DFT results

Q: What does HSE give for orthorhombic Ba6MgZn2In3 intermetallic (Immm, orthorhombic)?
A: The N(E) within ~0.4 eV of EF is 0.675 states/eV per atom.